Computed values

According to HSE, Fe4As4TeSe3 (space group P1) has a mixing enthalpy with respect to P21/c FeAsTe and P21/c FeAsSe of 17.74 meV per atom.